DFT results

- bilayer of GaSe-type Ga2SSe (S-Ga-Ga-Se from the bottom) on PtSe2 midway between AbC AbbA and AbC BccB stacking, sites lettered from the bottom, anions in capitals, strained to a common lattice: HSE06-D3(BJ) on r2SCAN+rVV10 geometries (remark: not checked against measurements) electrostatic potential jump from the vacuum below to the vacuum above 290.6 mV
- antiparallel bilayer of GaSe-type InS on SnSe2 midway between AbC AccA and AbC BaaB stacking, sites lettered from the bottom, anions in capitals, strained to a common lattice: rev-vdW-DF2 (remark: not checked against measurements) electrostatic potential jump from the vacuum below to the vacuum above 2.7 mV
- bilayer of SnSSe (S-Sn-Se from the bottom) in AbC AbC stacking, sites lettered from the bottom, anions in capitals: rev-vdW-DF2 (remark: not checked against measurements) electrostatic potential jump from the vacuum below to the vacuum above 515.3 mV, interlayer C-mode frequency (rigid-layer approximation) 20.0 cm-1, interlayer breathing mode frequency in the rigid-layer approximation 28.7 cm-1
- AbC CbA-stacked SnSSe/ZrS₂ heterobilayer with SnSSe on top, ordered S-Sn-Se from the bottom, sites lettered from the bottom, anions in capitals, strained to a common lattice: rev-vdW-DF2 (remark: not checked against measurements) electrostatic potential jump from the vacuum below to the vacuum above 413.4 mV
- a bilayer of BiTeCl (Te-Bi-Cl from the bottom) midway between AbC AbC and AbC BcA stacking, sites lettered from the bottom, anions in capitals: optB86b-vdW (remark: not checked against measurements) electrostatic potential jump from the vacuum below to the vacuum above -1969.7 mV
- bilayer of GaSe-type Ga2SSe (Se-Ga-Ga-S from the bottom) on HfS2 in AbC CbbC stacking, sites lettered from the bottom, anions in capitals, strained to a common lattice: optB86b-vdW (remark: not checked against measurements) electrostatic potential jump from the vacuum below to the vacuum above -114.2 mV
- bilayer of GaSe-type Ga2SeTe (Te-Ga-Ga-Se from the bottom) on SnSe2 in AbC BccB stacking, sites lettered from the bottom, anions in capitals, strained to a common lattice: optB86b-vdW (remark: not checked against measurements; rough, as the gap is nearly or fully closed) electrostatic potential jump from the vacuum below to the vacuum above 137.6 mV, interlayer C-mode frequency (rigid-layer approximation) 14.4 cm-1, interlayer breathing mode frequency in the rigid-layer approximation 25.6 cm-1
- bilayer of α-In2Se3-type In2Te3 (fourfold side down) midway between AbBcA BaAcB and AbBcA CbBaC stacking, sites lettered from the bottom, anions in capitals: HSE06-D3(BJ) on r2SCAN+rVV10 geometries (remark: not checked against measurements; a layer's own planes slip at some shifts, so it may keep its form only by symmetry) electrostatic potential jump from the vacuum below to the vacuum above -1982.4 mV